First-principles data

GGA-PBEsol run on VCrFeGa (F-43m) (remark: doubtful) finished: density of states within about 0.4 eV of the Fermi level = 0.740 states/eV per atom, spin polarisation near the Fermi level = -66.88 %, largest spin moment on one atom = 1.594 μB
rVV10 run on Nb2W2S5Se3 (Cm), neutral Se vacancy (site 3 of 3), 24-atom cell finished: density of states within about 0.4 eV of the Fermi level = 0.487 states/eV per atom
GGA-PBEsol run on PdNiAuIn2 (P3m1, trigonal) finished: density of states within about 0.4 eV of the Fermi level = 0.470 states/eV per atom
HSE run on Y3Ru2Al9 (Immm, orthorhombic), neutral aluminum vacancy (9-fold site), 42-atom cell finished: density of states within about 0.4 eV of the Fermi level = 0.346 states/eV per atom
GGA-PBEsol run on Ta2WMo5N8 (P3m1, trigonal) finished: density of states within about 0.4 eV of the Fermi level = 0.358 states/eV per atom
r²SCAN run on NbMn4In (F-43m, cubic), neutral indium on the niobium site, 24-atom cell finished: density of states within about 0.4 eV of the Fermi level = 0.604 states/eV per atom, spin polarisation near the Fermi level = -18.14 %, net spin moment of the cell = 56.06 μB, largest spin moment on one atom = 3.849 μB
r²SCAN run on TiMo6CrN8 (P-1, triclinic), neutral molybdenum vacancy (site 1 of 3), 32-atom cell finished: density of states within about 0.4 eV of the Fermi level = 0.361 states/eV per atom, spin polarisation near the Fermi level = -13.32 %, net spin moment of the cell = 4.308 μB, largest spin moment on one atom = 2.231 μB
r²SCAN run on LiW15 (Cmmm, orthorhombic), middle pair finished: density of states within about 0.4 eV of the Fermi level = 0.455 states/eV per atom
PBEsol+D3(BJ)-ATM run on Ir3InAl2 (P4/mmm), Si substituting for In, 1 in 4 (remark: doubtful) finished: density of states within about 0.4 eV of the Fermi level = 0.229 states/eV per atom
GGA-PBEsol run on Au4Zn3In (P4/mmm, tetragonal), neutral zinc vacancy (site 1 of 3), 32-atom cell (remark: doubtful) finished: density of states within about 0.4 eV of the Fermi level = 0.278 states/eV per atom
r2SCAN+SOC run on WMoAl2 (P4mm, tetragonal), neutral tungsten vacancy, 32-atom cell finished: density of states within about 0.4 eV of the Fermi level = 0.470 states/eV per atom
vdW-DF2 run on Ga7Al3 (P-1, triclinic) (remark: doubtful) finished: density of states within about 0.4 eV of the Fermi level = 0.347 states/eV per atom
r²SCAN run on V3Mo5N8 (P-3m1), Cl substituting for N (next to 3 Mo and 3 V), 1 in 16 finished: density of states within about 0.4 eV of the Fermi level = 0.429 states/eV per atom
GGA-PBEsol run on Fe6IrGa (R-3m, rhombohedral) finished: density of states within about 0.4 eV of the Fermi level = 0.857 states/eV per atom, spin polarisation near the Fermi level = -16.79 %, largest spin moment on one atom = 2.473 μB
r2SCAN+rVV10 run on TaMnPt2 (P4/mmm) (remark: doubtful: the average over energy may be far from the value at the Fermi level itself, and can even change the other way) finished: density of states within about 0.4 eV of the Fermi level = 0.375 states/eV per atom, spin polarisation near the Fermi level = -40.60 %
LDA run on YAu8Al4 (C2/m, monoclinic) finished: density of states within about 0.4 eV of the Fermi level = 0.343 states/eV per atom
r2SCAN+rVV10 run on NbWCo4 (P-3m1, trigonal), neutral oxygen in an interstitial position, 36-atom cell finished: density of states within about 0.4 eV of the Fermi level = 1.274 states/eV per atom
r2SCAN+rVV10 run on La2Ni2Au (Cmmm, orthorhombic) finished: density of states within about 0.4 eV of the Fermi level = 0.740 states/eV per atom
HSE run on TiAg3Zn12 (P4/mmm), neutral Ti-on-Zn antisite (site 5 of 5), 32-atom cell finished: density of states within about 0.4 eV of the Fermi level = 0.307 states/eV per atom
GGA-PBEsol run on ScNi6Si6 (P-31m, trigonal), manganese atom occupying a nickel lattice site, 1 in 18 finished: density of states within about 0.4 eV of the Fermi level = 0.546 states/eV per atom
GGA-PBEsol run on Ag2GeSbS4 (Pmn2_1, orthorhombic) finished: density of states within about 0.4 eV of the Fermi level = 0.212 states/eV per atom
GGA-PBEsol run on Hf3Ru4Al (R-3m), W substituting for Hf (14-fold site), 1 in 12 finished: density of states within about 0.4 eV of the Fermi level = 0.300 states/eV per atom
HSE run on C15 ThOs2, copper atom occupying an osmium lattice site, 1 in 16 finished: density of states within about 0.4 eV of the Fermi level = 0.674 states/eV per atom
GGA-PBEsol run on Y2Sc2Ge2N (I4/mmm, tetragonal) finished: density of states within about 0.4 eV of the Fermi level = 0.617 states/eV per atom